Calculated properties

r²SCAN predicts that a (110) slab of AgCu (space group P4/nmm) (7.9 Å thick film) (remark: doubtful: the k-mesh, or the interpolation on it, may be too coarse) has a work function φ of 4.35 eV.